formula	symmetry	case	method	remark	result	experimental value
SnCdLi2	Fm-3m, no. 225	-	PET-OMat-S (machine-learned potential)	-	wavenumber of the lowest-lying optical phonon at the Brillouin zone centre (negative if imaginary) 70.46 cm⁻¹	-
beta-sodium disulfide	P63/mmc, no. 194	-	DFT-PBE	-	wavenumber of the lowest-lying optical phonon at the Brillouin zone centre (negative if imaginary) 66.79 cm⁻¹	-
TiAl2PbO6	R32, no. 155	-	SevenNet-l3i5 (machine-learned potential)	-	wavenumber of the lowest-lying optical phonon at the Brillouin zone centre (negative if imaginary) -297.2 cm⁻¹	-
MgZnSe2	P3m1	-0.8% biaxial strain in the (0001) plane	PBEsol+D3(BJ)	-	wavenumber of the lowest-lying optical phonon at the Brillouin zone centre (negative if imaginary) 48.84 cm⁻¹	-
HfTiCN	P4/mmm, no. 123	biaxially strained by +2.25% in the (001) plane, cell otherwise fixed	DFT-PBE	-	wavenumber of the lowest-lying optical phonon at the Brillouin zone centre (negative if imaginary) 205.3 cm⁻¹	-
W2NbSi6	C2/m	-	PET-OMat-S (machine-learned potential)	-	wavenumber of the lowest-lying optical phonon at the Brillouin zone centre (negative if imaginary) 124.0 cm⁻¹	-
AlMo4Se8	R3m, no. 160	-	PET-OMat-S (machine-learned potential)	doubtful	wavenumber of the lowest-lying optical phonon at the Brillouin zone centre (negative if imaginary) 86.81 cm⁻¹	-
AuNiY2Mg	Cmmm, no. 65	-	PET-OMat-S (machine-learned potential)	-	wavenumber of the lowest-lying optical phonon at the Brillouin zone centre (negative if imaginary) 47.57 cm⁻¹	-
scandium niobate (ScNbO4)	Cmmm, no. 65	-	DFT-PBE	-	wavenumber of the lowest-lying optical phonon at the Brillouin zone centre (negative if imaginary) -149.6 cm⁻¹	-
AlCoIrNb	P4mm, no. 99	-	SevenNet-0 (machine-learned potential)	-	wavenumber of the lowest-lying optical phonon at the Brillouin zone centre (negative if imaginary) 91.85 cm⁻¹	-
Sn4Ge7Si	P3m1, no. 156	-	PET-OMAD-S (machine-learned potential)	-	wavenumber of the lowest-lying optical phonon at the Brillouin zone centre (negative if imaginary) 19.92 cm⁻¹	-
zinc metatitanate (ZnTiO3)	Pna21, no. 33	(001) in-plane biaxial strain of +3%	DFT-r2SCAN	-	wavenumber of the lowest-lying optical phonon at the Brillouin zone centre (negative if imaginary) 68.38 cm⁻¹	-
NbW	Cmmm	-	DFT (LDA)	-	wavenumber of the lowest-lying optical phonon at the Brillouin zone centre (negative if imaginary) 172.6 cm⁻¹	-
zinc blende boron phosphide	F-43m, no. 216	(001) in-plane biaxial strain of +0.75%	r2SCAN+D3(BJ)-ATM	-	wavenumber of the lowest-lying optical phonon at the Brillouin zone centre (negative if imaginary) 815.4 cm⁻¹; one-third of the trace of the high-frequency dielectric tensor 8.746	unstrained BP (F-43m): electronic permittivity 7.8 (300 K)
Cd2CaS3	Cmmm, no. 65	-	WC	-	wavenumber of the lowest-lying optical phonon at the Brillouin zone centre (negative if imaginary) -113.3 cm⁻¹	-
B2 VRu	Pm-3m	+1% biaxial strain in the (001) plane	SevenNet-l3i5 (machine-learned potential)	-	wavenumber of the lowest-lying optical phonon at the Brillouin zone centre (negative if imaginary) 23.14 cm⁻¹	-